Calculated properties

According to r²SCAN+SOC, bromine at the sulfur position (Br_S) (next to 1 Ag, 1 Cd and 2 In) in Ag1 Cd2 In1 S4 in Cm (site fraction 1/16) (remark: doubtful: it includes the strain energy of another functional's geometry) has an energy of substitution of 0.94 eV.
At the r²SCAN level, Au6 Cu5 In1(001) surface in P2/m (slab thickness = 13.3 Å) shows a surface energy σ of 1.22 J m⁻².
According to GGA-PBEsol, Co1 Cr1 P2(010) surface in P2_1/m (slab thickness = 6.1 Å) has a surface energy σ of 2.28 J m⁻².
At the r²SCAN+SOC level, the (100) surface of TaIr5 in Cmmm (3.9 Å film) (remark: doubtful: it includes the strain energy of another functional's geometry) shows a surface energy σ of 3.25 J m⁻².